Calculated properties

Calculations on LaCuO3 (space group Pnma) (temperature: 300) with Boltzmann equation in PET-MAD, on a structure that the potential relaxed and DFT didn't yield an average lattice thermal conductivity at 300 K from the Boltzmann transport equation with a machine-learned potential of 6.92 W m-1 K-1, a highest principal lattice thermal conductivity at 300 K from the Peierls–Boltzmann equation with a machine-learned force field of 10.90 W m-1 K-1, a smallest principal value of the MLIP-based BTE lattice thermal conductivity tensor at 300 K of 4.28 W m-1 K-1, a highest-to-lowest directional ratio of lattice thermal conductivity κ_l at 300 K obtained by solving the BTE with a machine learning potential (MLP) of 2.55, a direction-averaged LTC in the isotopically pure limit at 300 K (MLP-based phonon BTE) of 6.94 W m-1 K-1 and an average phonon broadening relative to mode frequency at 300 K from the BTE with a machine-learning force field of 1.72 %.
With Boltzmann equation in PET-MAD, on a structure that the potential relaxed and DFT didn't, we obtain for AgCu3O2 (space group I4132) (temperature: 300) an average lattice thermal conductivity at 300 K from the Boltzmann transport equation with a machine-learned potential of 1.59 W m-1 K-1, a highest principal lattice thermal conductivity at 300 K from the Peierls–Boltzmann equation with a machine-learned force field of 1.59 W m-1 K-1, a smallest principal value of the MLIP-based BTE lattice thermal conductivity tensor at 300 K of 1.59 W m-1 K-1, a highest-to-lowest directional ratio of lattice thermal conductivity κ_l at 300 K obtained by solving the BTE with a machine learning potential (MLP) of 1.00, a direction-averaged LTC in the isotopically pure limit at 300 K (MLP-based phonon BTE) of 1.60 W m-1 K-1 and an average phonon broadening relative to mode frequency at 300 K from the BTE with a machine-learning force field of 6.11 %.
Calculations on monoclinic RhAuPtCaO6 (space group P2/m) (temperature: 300) with Boltzmann equation in PET-MAD, on a structure that the potential relaxed and DFT didn't yield an average lattice thermal conductivity at 300 K from the Boltzmann transport equation with a machine-learned potential of 35.66 W m-1 K-1, a highest principal lattice thermal conductivity at 300 K from the Peierls–Boltzmann equation with a machine-learned force field of 41.18 W m-1 K-1, a smallest principal value of the MLIP-based BTE lattice thermal conductivity tensor at 300 K of 29.08 W m-1 K-1, a highest-to-lowest directional ratio of lattice thermal conductivity κ_l at 300 K obtained by solving the BTE with a machine learning potential (MLP) of 1.42, a direction-averaged LTC in the isotopically pure limit at 300 K (MLP-based phonon BTE) of 35.88 W m-1 K-1 and an average phonon broadening relative to mode frequency at 300 K from the BTE with a machine-learning force field of 0.71 %.
Calculations on tetragonal CuAgRbCsO2 (space group P4/mmm) (temperature: 300) with Boltzmann equation in PET-MAD, on a structure that the potential relaxed and DFT didn't yield an average lattice thermal conductivity at 300 K from the Boltzmann transport equation with a machine-learned potential of 0.75 W m-1 K-1, a highest principal lattice thermal conductivity at 300 K from the Peierls–Boltzmann equation with a machine-learned force field of 0.82 W m-1 K-1, a smallest principal value of the MLIP-based BTE lattice thermal conductivity tensor at 300 K of 0.71 W m-1 K-1, a highest-to-lowest directional ratio of lattice thermal conductivity κ_l at 300 K obtained by solving the BTE with a machine learning potential (MLP) of 1.15, a direction-averaged LTC in the isotopically pure limit at 300 K (MLP-based phonon BTE) of 0.75 W m-1 K-1 and an average phonon broadening relative to mode frequency at 300 K from the BTE with a machine-learning force field of 5.70 %.
Calculations on Ni2SiO4 spinel (temperature: 300) with Boltzmann equation in PET-OMat, on a structure that the potential relaxed and DFT didn't (remark: without scattering by spins) yield an average lattice thermal conductivity at 300 K from the Boltzmann transport equation with a machine-learned potential of 24.73 W m-1 K-1, a highest principal lattice thermal conductivity at 300 K from the Peierls–Boltzmann equation with a machine-learned force field of 24.73 W m-1 K-1, a smallest principal value of the MLIP-based BTE lattice thermal conductivity tensor at 300 K of 24.73 W m-1 K-1, a highest-to-lowest directional ratio of lattice thermal conductivity κ_l at 300 K obtained by solving the BTE with a machine learning potential (MLP) of 1.00, a direction-averaged LTC in the isotopically pure limit at 300 K (MLP-based phonon BTE) of 25.34 W m-1 K-1 and a κ_L along a at 300 K (MLIP, BTE) of 24.73 W m-1 K-1.
Calculations on MgHfSe2 (space group P63/mmc) (temperature: 300) with Boltzmann equation in PET-MAD, on a structure that the potential relaxed and DFT didn't yield an average lattice thermal conductivity at 300 K from the Boltzmann transport equation with a machine-learned potential of 12.00 W m-1 K-1, a highest principal lattice thermal conductivity at 300 K from the Peierls–Boltzmann equation with a machine-learned force field of 12.46 W m-1 K-1, a smallest principal value of the MLIP-based BTE lattice thermal conductivity tensor at 300 K of 11.78 W m-1 K-1, a highest-to-lowest directional ratio of lattice thermal conductivity κ_l at 300 K obtained by solving the BTE with a machine learning potential (MLP) of 1.06, a direction-averaged LTC in the isotopically pure limit at 300 K (MLP-based phonon BTE) of 12.66 W m-1 K-1 and an average phonon broadening relative to mode frequency at 300 K from the BTE with a machine-learning force field of 0.60 %.
With Boltzmann equation in PET-MAD, on a structure that the potential relaxed and DFT didn't, we obtain for cubic MoHfRbCsN4 (space group P213) (temperature: 300) an average lattice thermal conductivity at 300 K from the Boltzmann transport equation with a machine-learned potential of 0.90 W m-1 K-1, a highest principal lattice thermal conductivity at 300 K from the Peierls–Boltzmann equation with a machine-learned force field of 0.90 W m-1 K-1, a smallest principal value of the MLIP-based BTE lattice thermal conductivity tensor at 300 K of 0.90 W m-1 K-1, a highest-to-lowest directional ratio of lattice thermal conductivity κ_l at 300 K obtained by solving the BTE with a machine learning potential (MLP) of 1.00, a direction-averaged LTC in the isotopically pure limit at 300 K (MLP-based phonon BTE) of 0.90 W m-1 K-1 and an average phonon broadening relative to mode frequency at 300 K from the BTE with a machine-learning force field of 7.22 %.
Calculations on tetragonal Al2GeS (space group I-42d) (temperature: 300) with Boltzmann equation in PET-MAD, on a structure that the potential relaxed and DFT didn't yield an average lattice thermal conductivity at 300 K from the Boltzmann transport equation with a machine-learned potential of 16.93 W m-1 K-1, a highest principal lattice thermal conductivity at 300 K from the Peierls–Boltzmann equation with a machine-learned force field of 17.20 W m-1 K-1, a smallest principal value of the MLIP-based BTE lattice thermal conductivity tensor at 300 K of 16.40 W m-1 K-1, a highest-to-lowest directional ratio of lattice thermal conductivity κ_l at 300 K obtained by solving the BTE with a machine learning potential (MLP) of 1.05, a direction-averaged LTC in the isotopically pure limit at 300 K (MLP-based phonon BTE) of 17.61 W m-1 K-1 and an average phonon broadening relative to mode frequency at 300 K from the BTE with a machine-learning force field of 0.70 %.
Calculations on orthorhombic Be2GeN2 (space group Cmc21) (temperature: 300) with Boltzmann equation in PET-MAD, on a structure that the potential relaxed and DFT didn't yield an average lattice thermal conductivity at 300 K from the Boltzmann transport equation with a machine-learned potential of 51.54 W m-1 K-1, a highest principal lattice thermal conductivity at 300 K from the Peierls–Boltzmann equation with a machine-learned force field of 81.46 W m-1 K-1, a smallest principal value of the MLIP-based BTE lattice thermal conductivity tensor at 300 K of 28.12 W m-1 K-1, a highest-to-lowest directional ratio of lattice thermal conductivity κ_l at 300 K obtained by solving the BTE with a machine learning potential (MLP) of 2.90, a direction-averaged LTC in the isotopically pure limit at 300 K (MLP-based phonon BTE) of 57.24 W m-1 K-1 and an average phonon broadening relative to mode frequency at 300 K from the BTE with a machine-learning force field of 0.40 %.
Calculations on cubic RhTiLiSi (space group F-43m) (temperature: 300) with Boltzmann equation in PET-MAD, on a structure that the potential relaxed and DFT didn't yield an average lattice thermal conductivity at 300 K from the Boltzmann transport equation with a machine-learned potential of 11.06 W m-1 K-1, a highest principal lattice thermal conductivity at 300 K from the Peierls–Boltzmann equation with a machine-learned force field of 11.06 W m-1 K-1, a smallest principal value of the MLIP-based BTE lattice thermal conductivity tensor at 300 K of 11.06 W m-1 K-1, a highest-to-lowest directional ratio of lattice thermal conductivity κ_l at 300 K obtained by solving the BTE with a machine learning potential (MLP) of 1.00, a direction-averaged LTC in the isotopically pure limit at 300 K (MLP-based phonon BTE) of 11.17 W m-1 K-1 and an average phonon broadening relative to mode frequency at 300 K from the BTE with a machine-learning force field of 1.00 %.
With Boltzmann equation in PET-MAD, on a structure that the potential relaxed and DFT didn't, we obtain for SrMgAsH (space group P4/nmm) (temperature: 300) an average lattice thermal conductivity at 300 K from the Boltzmann transport equation with a machine-learned potential of 6.77 W m-1 K-1, a highest principal lattice thermal conductivity at 300 K from the Peierls–Boltzmann equation with a machine-learned force field of 8.94 W m-1 K-1, a smallest principal value of the MLIP-based BTE lattice thermal conductivity tensor at 300 K of 2.42 W m-1 K-1, a highest-to-lowest directional ratio of lattice thermal conductivity κ_l at 300 K obtained by solving the BTE with a machine learning potential (MLP) of 3.70, a direction-averaged LTC in the isotopically pure limit at 300 K (MLP-based phonon BTE) of 7.05 W m-1 K-1 and an average phonon broadening relative to mode frequency at 300 K from the BTE with a machine-learning force field of 1.50 %.
Calculations on tetragonal GaInCuAgTe4 (space group I-4) (temperature: 300) with Boltzmann equation in PET-MAD, on a structure that the potential relaxed and DFT didn't yield an average lattice thermal conductivity at 300 K from the Boltzmann transport equation with a machine-learned potential of 3.52 W m-1 K-1, a highest principal lattice thermal conductivity at 300 K from the Peierls–Boltzmann equation with a machine-learned force field of 3.61 W m-1 K-1, a smallest principal value of the MLIP-based BTE lattice thermal conductivity tensor at 300 K of 3.35 W m-1 K-1, a highest-to-lowest directional ratio of lattice thermal conductivity κ_l at 300 K obtained by solving the BTE with a machine learning potential (MLP) of 1.08, a direction-averaged LTC in the isotopically pure limit at 300 K (MLP-based phonon BTE) of 3.55 W m-1 K-1 and an average phonon broadening relative to mode frequency at 300 K from the BTE with a machine-learning force field of 2.10 %.